Simulation summary

the reaction Rh(acac)(cod)(g) + 67/2 H2O2(g) → Rh(s) + 13 CO2(g) + 43 H2O(g) (acac: acetylacetonate, cod: 1,5-cyclooctadiene) was studied in rev-vdW-DF2 (remark: this method missed its lab check, putting depositions too far uphill), where its ΔE$_{elec}$ of reaction equals -103.02 eV, its reaction Gibbs energy at 200 °C with all gaseous species at partial pressures of 1 bar equals -117.97 eV, its reaction Gibbs energy at 300 °C with all gaseous species at partial pressures of 1 bar equals -120.92 eV and its reaction Gibbs energy at 400 °C with all gaseous species at partial pressures of 1 bar equals -123.78 eV.
the reaction Ir(Me-amd)(CO)2(g) + 1/2 O3(g) → Ir(s) + CH3NC(CH3)NCH2(g) + 2 CO(g) + 1/2 O2(g) + 1/2 H2O(g) (Me-amd: N,N'-dimethylacetamidinate) was studied in optB88-vdW//rev-vdW-DF2 (remark: this method missed its lab check, putting depositions too far uphill), where its ΔE$_{elec}$ of reaction equals 0.68 eV, its reaction Gibbs energy at 200 °C with all gaseous species at partial pressures of 1 bar equals -1.20 eV, its reaction Gibbs energy at 300 °C with all gaseous species at partial pressures of 1 bar equals -1.55 eV and its reaction Gibbs energy at 400 °C with all gaseous species at partial pressures of 1 bar equals -1.90 eV.
Within rev-vdW-DF2, the reaction Co(iPr-dad)2(g) + Al(CH3CH(CH2)CH3)3(g) → CoAl(s) + 8 CH3CCH(g) + 4 HCN(g) + 23/2 H2(g) (iPr-dad: 1,4-diisopropyl-1,4-diazabutadiene) (remark: this method missed its lab check, putting depositions too far uphill) is found to have a ΔE$_{elec}$ of reaction of 26.48 eV, a reaction Gibbs energy at 200 °C with all gaseous species at partial pressures of 1 bar of 7.72 eV, a reaction Gibbs energy at 300 °C with all gaseous species at partial pressures of 1 bar of 4.52 eV and a reaction Gibbs energy at 400 °C with all gaseous species at partial pressures of 1 bar of 1.30 eV.
Within RPBE//rev-vdW-DF2, the reaction Co(acac)3(g) + 2 Si2Cl6(g) + 3/2 H2(g) → CoSi(s) + 3 SiCl4(g) + 6 C2H4(g) + 3 CO2(g) (acac: acetylacetonate) (remark: this method missed its lab check, putting depositions too far uphill) is found to have a ΔE$_{elec}$ of reaction of 0.13 eV, a reaction Gibbs energy at 200 °C with all gaseous species at partial pressures of 1 bar of -5.78 eV, a reaction Gibbs energy at 300 °C with all gaseous species at partial pressures of 1 bar of -6.94 eV and a reaction Gibbs energy at 400 °C with all gaseous species at partial pressures of 1 bar of -8.06 eV.
Within r2SCAN+rVV10//rev-vdW-DF2, the reaction MoH2Cp2(g) + 4 CH3CH2OH(g) → Mo(s) + 4 CH3CHO(g) + 5 C2H4(g) (remark: this method missed its lab check, putting depositions too far uphill) is found to have a ΔE$_{elec}$ of reaction of 4.02 eV, a reaction Gibbs energy at 200 °C with all gaseous species at partial pressures of 1 bar of 0.18 eV, a reaction Gibbs energy at 300 °C with all gaseous species at partial pressures of 1 bar of -0.53 eV and a reaction Gibbs energy at 400 °C with all gaseous species at partial pressures of 1 bar of -1.24 eV.
the reaction Nb(CH3)3Cl2(g) + 3 SiH4(g) → NbSi2(s) + SiCl2(g) + 9/2 H2(g) + 3 CH4(g) was studied in rev-vdW-DF2 (remark: this method missed its lab check, putting depositions too far uphill), where its ΔE$_{elec}$ of reaction equals -3.50 eV, its reaction Gibbs energy at 200 °C with all gaseous species at partial pressures of 1 bar equals -5.69 eV, its reaction Gibbs energy at 300 °C with all gaseous species at partial pressures of 1 bar equals -6.15 eV and its reaction Gibbs energy at 400 °C with all gaseous species at partial pressures of 1 bar equals -6.61 eV.
Within rev-vdW-DF2, the reaction Ru(acac)3(g) + 6 Al(C2H5)3(g) → RuAl6(s) + 3 CH3CHCHC(CH3)O(g) + 27/2 C2H4(g) + 9/2 C2H6(g) + 3 H2O(g) (acac: acetylacetonate) (remark: this method missed its lab check, putting depositions too far uphill) is found to have a ΔE$_{elec}$ of reaction of 5.47 eV, a reaction Gibbs energy at 200 °C with all gaseous species at partial pressures of 1 bar of -6.52 eV, a reaction Gibbs energy at 300 °C with all gaseous species at partial pressures of 1 bar of -8.83 eV and a reaction Gibbs energy at 400 °C with all gaseous species at partial pressures of 1 bar of -11.10 eV.
Within rev-vdW-DF2, the reaction 4/3 RhAl(s) + RhCp(CO)2(g) → 2/3 Al2O3(s) + 7/3 Rh(s) + 23/4 C(s) + 5/4 CH4(g) (remark: this method missed its lab check, putting depositions too far uphill) is found to have a ΔE$_{elec}$ of reaction of -7.49 eV, a reaction Gibbs energy at 200 °C with all gaseous species at partial pressures of 1 bar of -6.91 eV, a reaction Gibbs energy at 300 °C with all gaseous species at partial pressures of 1 bar of -6.79 eV and a reaction Gibbs energy at 400 °C with all gaseous species at partial pressures of 1 bar of -6.66 eV.
the reaction Ru(acac)2(CO)2(g) + 6 HCOOH(g) → Ru(s) + 18 CO(g) + 13 H2(g) (acac: acetylacetonate) was studied in RPBE//rev-vdW-DF2 (remark: this method missed its lab check, putting depositions too far uphill), where its ΔE$_{elec}$ of reaction equals 19.65 eV, its reaction Gibbs energy at 200 °C with all gaseous species at partial pressures of 1 bar equals -0.09 eV, its reaction Gibbs energy at 300 °C with all gaseous species at partial pressures of 1 bar equals -3.44 eV and its reaction Gibbs energy at 400 °C with all gaseous species at partial pressures of 1 bar equals -6.81 eV.
Within rev-vdW-DF2, the reaction 2 RuSi(s) + SiH4(g) → Ru2Si3(s) + 2 H2(g) (remark: not checked against measurements) is found to have a ΔE$_{elec}$ of reaction of -0.82 eV, a reaction Gibbs energy at 200 °C with all gaseous species at partial pressures of 1 bar of -1.31 eV, a reaction Gibbs energy at 300 °C with all gaseous species at partial pressures of 1 bar of -1.40 eV and a reaction Gibbs energy at 400 °C with all gaseous species at partial pressures of 1 bar of -1.49 eV.
the reaction Ru(EtCp)2(g) + SiH4(g) → RuSi(s) + 2 cyclo[C(CHCH3)CHCHCHCH](g) + 3 H2(g) was studied in RPBE//rev-vdW-DF2 (remark: this method missed its lab check, putting depositions too far uphill), where its ΔE$_{elec}$ of reaction equals 0.86 eV, its reaction Gibbs energy at 200 °C with all gaseous species at partial pressures of 1 bar equals -1.60 eV, its reaction Gibbs energy at 300 °C with all gaseous species at partial pressures of 1 bar equals -2.03 eV and its reaction Gibbs energy at 400 °C with all gaseous species at partial pressures of 1 bar equals -2.47 eV.
the reaction TaCp(CO)4(g) + 2 SiH4(g) → TaSi2(s) + 5/3 CH3CHCH2(g) + 4 CO(g) + 3/2 H2(g) was studied in rev-vdW-DF2 (remark: this method missed its lab check, putting depositions too far uphill), where its ΔE$_{elec}$ of reaction equals 0.96 eV, its reaction Gibbs energy at 200 °C with all gaseous species at partial pressures of 1 bar equals -1.83 eV, its reaction Gibbs energy at 300 °C with all gaseous species at partial pressures of 1 bar equals -2.43 eV and its reaction Gibbs energy at 400 °C with all gaseous species at partial pressures of 1 bar equals -3.02 eV.
Within r2SCAN+rVV10//rev-vdW-DF2, the reaction Ti(C6H6)2(g) + Si2Cl6(g) + 3 H2(g) → TiSi2(s) + 2 C6H6(g) + 6 HCl(g) (remark: this method missed its lab check, putting depositions too far uphill) is found to have a ΔE$_{elec}$ of reaction of 3.11 eV, a reaction Gibbs energy at 200 °C with all gaseous species at partial pressures of 1 bar of 1.02 eV, a reaction Gibbs energy at 300 °C with all gaseous species at partial pressures of 1 bar of 0.58 eV and a reaction Gibbs energy at 400 °C with all gaseous species at partial pressures of 1 bar of 0.16 eV.
Within rev-vdW-DF2, the reaction Ni(iPr-dad)2(g) + 4 SiH2I2(g) → NiSi2(s) + iPr-dad(g) + 2 SiI4(g) + CH3CHCH2(g) + CH2CCH2(g) + 2 HCN(g) + 6 H2(g) (iPr-dad: 1,4-diisopropyl-1,4-diazabutadiene) (remark: this method missed its lab check, putting depositions too far uphill) is found to have a ΔE$_{elec}$ of reaction of 5.08 eV, a reaction Gibbs energy at 200 °C with all gaseous species at partial pressures of 1 bar of -1.19 eV, a reaction Gibbs energy at 300 °C with all gaseous species at partial pressures of 1 bar of -2.29 eV and a reaction Gibbs energy at 400 °C with all gaseous species at partial pressures of 1 bar of -3.41 eV.
the reaction 17/4 TaSi2(s) + Ta(N(CH3)2)5(g) → 5/4 Si3N4(s) + 19/4 SiC(s) + 21/4 TaC(s) + 15 H2(g) was studied in r2SCAN+rVV10//rev-vdW-DF2 (remark: this method missed its lab check, putting depositions too far uphill), where its ΔE$_{elec}$ of reaction equals -9.14 eV, its reaction Gibbs energy at 200 °C with all gaseous species at partial pressures of 1 bar equals -19.64 eV, its reaction Gibbs energy at 300 °C with all gaseous species at partial pressures of 1 bar equals -21.14 eV and its reaction Gibbs energy at 400 °C with all gaseous species at partial pressures of 1 bar equals -22.68 eV.
Within rev-vdW-DF2, the reaction NiCl2(g) + H2(g) → Ni(s) + 2 HCl(g) (remark: this method missed its lab check, putting depositions too far uphill) is found to have a ΔE$_{elec}$ of reaction of -1.43 eV, a reaction Gibbs energy at 200 °C with all gaseous species at partial pressures of 1 bar of -1.29 eV, a reaction Gibbs energy at 300 °C with all gaseous species at partial pressures of 1 bar of -1.26 eV and a reaction Gibbs energy at 400 °C with all gaseous species at partial pressures of 1 bar of -1.24 eV.
the reaction 3 Mo(CO)6(g) + 2 SiH2Cl2(g) → Mo3Si(s) + SiCl4(g) + 18 CO(g) + 2 H2(g) was studied in rev-vdW-DF2 (remark: this method missed its lab check, putting depositions too far uphill), where its ΔE$_{elec}$ of reaction equals 13.82 eV, its reaction Gibbs energy at 200 °C with all gaseous species at partial pressures of 1 bar equals 2.19 eV, its reaction Gibbs energy at 300 °C with all gaseous species at partial pressures of 1 bar equals -0.01 eV and its reaction Gibbs energy at 400 °C with all gaseous species at partial pressures of 1 bar equals -2.18 eV.
Within optB88-vdW//rev-vdW-DF2, the reaction Al(CH3CH(CH2)CH3)3(g) + IrH(PF3)4(g) → IrAl(s) + 3 CH3C(CH2)CH3(g) + 4 PF3(g) + 2 H2(g) (remark: this method missed its lab check, putting depositions too far uphill) is found to have a ΔE$_{elec}$ of reaction of 2.31 eV, a reaction Gibbs energy at 200 °C with all gaseous species at partial pressures of 1 bar of -3.41 eV, a reaction Gibbs energy at 300 °C with all gaseous species at partial pressures of 1 bar of -4.46 eV and a reaction Gibbs energy at 400 °C with all gaseous species at partial pressures of 1 bar of -5.49 eV.
Within optB88-vdW//rev-vdW-DF2, the reaction Pt(acac)2(g) + H2(g) → Pt(s) + 2 CH3C(O)CHCCH2(g) + 2 H2O(g) (acac: acetylacetonate) (remark: this method missed its lab check, putting depositions too far uphill) is found to have a ΔE$_{elec}$ of reaction of 2.39 eV, a reaction Gibbs energy at 200 °C with all gaseous species at partial pressures of 1 bar of 0.29 eV, a reaction Gibbs energy at 300 °C with all gaseous species at partial pressures of 1 bar of -0.13 eV and a reaction Gibbs energy at 400 °C with all gaseous species at partial pressures of 1 bar of -0.54 eV.
Within optB88-vdW//rev-vdW-DF2, the reaction Ni(CH2CHCH2)Cp(g) + SiH4(g) → NiSi(s) + CpH(g) + CH3CHCH2(g) + H2(g) (remark: this method missed its lab check, putting depositions too far uphill) is found to have a ΔE$_{elec}$ of reaction of -2.06 eV, a reaction Gibbs energy at 200 °C with all gaseous species at partial pressures of 1 bar of -2.61 eV, a reaction Gibbs energy at 300 °C with all gaseous species at partial pressures of 1 bar of -2.75 eV and a reaction Gibbs energy at 400 °C with all gaseous species at partial pressures of 1 bar of -2.88 eV.
Within RPBE//rev-vdW-DF2, the reaction 5 AlH3(N(CH3)3)(g) + TiF4(g) → Al3Ti(s) + 2 AlHF2(g) + 5 N(CH3)3(g) + 13/2 H2(g) (remark: this method missed its lab check, putting depositions too far uphill) is found to have a ΔE$_{elec}$ of reaction of -1.07 eV, a reaction Gibbs energy at 200 °C with all gaseous species at partial pressures of 1 bar of -5.81 eV, a reaction Gibbs energy at 300 °C with all gaseous species at partial pressures of 1 bar of -6.72 eV and a reaction Gibbs energy at 400 °C with all gaseous species at partial pressures of 1 bar of -7.63 eV.
the reaction 4/3 RuAl(s) + RuCl4(g) → 4/3 AlCl3(s) + 7/3 Ru(s) was studied in r2SCAN+rVV10//rev-vdW-DF2 (remark: this method missed its lab check, putting depositions too far uphill), where its ΔE$_{elec}$ of reaction equals -6.05 eV, its reaction Gibbs energy at 200 °C with all gaseous species at partial pressures of 1 bar equals -4.88 eV, its reaction Gibbs energy at 300 °C with all gaseous species at partial pressures of 1 bar equals -4.65 eV and its reaction Gibbs energy at 400 °C with all gaseous species at partial pressures of 1 bar equals -4.42 eV.
Within rev-vdW-DF2, the reaction NiCp(NO)(g) + 4 Al(CH3)3(g) → NiAl3(s) + AlCp(g) + HCN(g) + CO(g) + 5/2 H2(g) + 10 CH3(g) (remark: this method missed its lab check, putting depositions too far uphill) is found to have a ΔE$_{elec}$ of reaction of 18.39 eV, a reaction Gibbs energy at 200 °C with all gaseous species at partial pressures of 1 bar of 10.62 eV, a reaction Gibbs energy at 300 °C with all gaseous species at partial pressures of 1 bar of 9.29 eV and a reaction Gibbs energy at 400 °C with all gaseous species at partial pressures of 1 bar of 7.97 eV.
Within rev-vdW-DF2, the reaction Rh(Me-amd)(CO)2(g) + [Al(CH3)2Cl]2(g) + 2 H2(g) → RhAl(s) + Al(Me-amd)Cl2(g) + 2 CO(g) + 4 CH4(g) (Me-amd: N,N'-dimethylacetamidinate) (remark: this method missed its lab check, putting depositions too far uphill) is found to have a ΔE$_{elec}$ of reaction of -3.85 eV, a reaction Gibbs energy at 200 °C with all gaseous species at partial pressures of 1 bar of -5.39 eV, a reaction Gibbs energy at 300 °C with all gaseous species at partial pressures of 1 bar of -5.74 eV and a reaction Gibbs energy at 400 °C with all gaseous species at partial pressures of 1 bar of -6.08 eV.